| Crystal | Space group | System | experimental value | Functional | Remark | Result |
|---|---|---|---|---|---|---|
| CaF2-type cobalt disilicide (110) surface | - | 9.4 Å thick film | CoSi2 (Fm-3m): work function = 4.4 eV | DFT (PBE) | - | vacuum work function 4.68 eV |
| MoW2Si6 (001) surface | C222, #21 | 19.9 Å thick film | - | DFT (PBE) | - | specific surface energy 1.96 J/m² |
| PbSe (lead selenide) | - | two-dimensional (2D) nanosheet | - | DFT-LDA | - | electron affinity (EA) 3.65 eV |
| Ni (nickel) | - | (111) surface, 12.2 Å thick film | Ni (Fm-3m): mean surface energy = 2.385 J/m² (high temperature, printed temperature unit doubtful) | DFT-LDA | doubtful: it includes the strain energy of another functional's geometry | specific surface energy 2.88 J/m² |
| Rb3Cs3Cl3IBr2 | Cmm2, #35 | neutral vacant chlorine site (Vac_Cl) (next to 2 Br, 4 Cl, 4 Cs and 4 Rb), vs. pure elements, 36 atoms/cell | - | DFT (PBEsol) | - | formation energy E_f 4.44 eV |
| ordered Ti0.5Zr0.5O2 | I-4m2, #119 | - | - | DFT (PBE) | - | atomic volume 13.1 A^3/atom |
| MgCdZn3O5 | R3m | - | - | PBE+D3(BJ) | doubtful: it includes the strain energy of another functional's geometry | formation energy per atom -1.56 eV per atom |
| TiPBr | Pmmn | Sn substituting for Ti, 1 in 8 | - | rVV10 | doubtful: the average over energy may be far from the value at the Fermi level itself, and can even change the other way | density of electronic states g(E) within roughly 0.4 eV on either side of the Fermi level 0.303 states/eV per atom |
| AlFeF5 (100) surface | Immm, #71 | 3.6 Å thick film | - | DFT (PBEsol) | - | ionization potential 5.13 eV |
| AgTi2 | - | (001) slab, approximately 12 Å thick | - | DFT (PBE) | - | density of electronic states g(E) within roughly 0.2 eV on either side of the Fermi level 1.560 states/eV per atom |
| PbSi5Ge6 | P3m1 | - | - | DFT-LDA | - | density of electronic states g(E) within roughly 0.4 eV on either side of the Fermi level 0.133 states/eV per atom |
| cubic Cu5Lu | - | platinum-on-copper substitution (Pt_Cu) (6-fold site), 1 of 20 replaced | - | r²SCAN+SOC | - | density of electronic states g(E) within roughly 0.4 eV on either side of the Fermi level 0.442 states/eV per atom |
| PbSrF4 | R-3m, #166 | - | - | DFT (PBEsol) | - | Debye temperature derived from elastic moduli 281.7 K |
| InAgRb2Cl6 double perovskite | Fm-3m, #225 | - | - | DFT (PBE) | - | birefringence n∥ − n⊥ relative to the optic axis 0.000 |
| InAl2N3 | P3m1 | neutral Al vacancy (site 3 of 4), 36-atom cell | - | DFT (PBEsol) | - | average outward relaxation of the first-neighbor shell around the defect 0.396 angstrom; maximum change in position of a host atom 0.432 angstrom |
| SnTaTe4 | P2/m, #10 | two-dimensional (2D) nanosheet, 1 monolayer | - | DFT-LDA | doubtful | density of electronic states g(E) within roughly 0.2 eV on either side of the Fermi level 0.347 states/eV per atom |
| SnCuP2 (110) surface | I-42d, #122 | 7.9 Å thick film | - | DFT-LDA | - | density of electronic states g(E) within roughly 0.2 eV on either side of the Fermi level 0.474 states/eV per atom |
| tetragonal hafnium oxide (100) surface | - | 3.5 Å thick film | HfO2 (phase not stated): electron affinity = 2.5 eV | DFT-LDA | - | electron affinity (EA) 2.55 eV |
| molybdite (molybdenum trioxide) | - | two-dimensional (2D) nanosheet, number of layers: 2 | MoO3 (Pnma): ionisation energy = 9.5 eV | PBE0@PBE | - | ionization potential 9.97 eV |
| GeSi11 | P3m1, #156 | neutral hydrogen interstitial (H_i), 48 atoms per supercell | - | r2SCAN meta-GGA | doubtful: the moment doesn't fit the electron count, so bands are partly filled on this k-mesh | total spin moment per cell 0.556 μB; largest atomic spin magnetic moment 0.071 μB |
| TiAl2 (111) surface | Fm-3m, #225 | 7.1 Å thick film | - | DFT (PBE) | doubtful: the cells may differ in a second way, such as a distortion that only some of them made, so their differences needn't come from the stated change | density of electronic states g(E) within roughly 0.2 eV on either side of the Fermi level 1.041 states/eV per atom |
| ordered Sn0.2Ge0.8 | Cm, #8 | neutral vacant tin site (Vac_Sn), supercell of 30 atoms, under germanium-rich conditions | - | DFT (PBE) | doubtful: it includes the strain energy of another functional's geometry | formation energy E_f 1.78 eV |
| BN (boron nitride) | Fmm2, #42 | two-dimensional (2D) nanosheet, number of layers: 3 | - | TPSS | - | ionization potential 5.67 eV |
| ordered Zr1.5Ti0.5N (010) surface | Amm2, #38 | 11.5 Å thick film | - | r2SCAN meta-GGA | - | specific surface energy 2.32 J/m² |
| Tl2O (thallium(I) oxide) | - | neutral vacant oxygen site (Vac_O) in a sheet, 36 atoms per supercell | - | r2SCAN meta-GGA | - | total spin moment per cell 0.000 μB; largest atomic spin magnetic moment 0.000 μB |
| InGaPSb | Pmm2 | - | - | PET-MAD-S 1.6 (machine-learned potential) | - | In2PSb–Ga2PSb mixing energy (P-4m2 endmembers as reference) 19.89 meV/atom |
| BiNa3Se4 | I-43m, #217 | neutral selenium on the bismuth site (Se_Bi), vs. pure elements, 32 atoms/cell | - | PET-OMat-S+D3(BJ) (machine-learned potential) | - | formation energy E_f 1.13 eV |
| scotlandite (lead sulfite) | - | (010) surface, 5.3 Å thick film | - | DFT (PBE) | - | electron affinity (EA) 2.67 eV |
| W3S4Se2 | Cm, #8 | two-dimensional (2D) nanosheet, number of layers: 2 | - | DFT-LDA | doubtful | electron affinity (EA) 3.72 eV |
| ScSbSeTe2 | R3m | Cl substituting for Te (next to 3 Sc), 7.14% Cl | - | DFT-LDA | - | density of electronic states g(E) within roughly 0.4 eV on either side of the Fermi level 0.184 states/eV per atom |
| InSb (indium antimonide) | Pa-3, #205 | (001) surface, 4.0 Å thick film | - | DFT (PBEsol) | - | mean distance to the closest neighbouring atom 2.784 angstrom; extent of the slab's atomic coordinates along the surface normal 2.742 angstrom; closest atom–atom distance 2.784 angstrom |
| HgPt3 (111) surface | Pm-3m, #221 | 4.6 Å thick film | - | optB88-vdW | - | vacuum work function 5.04 eV |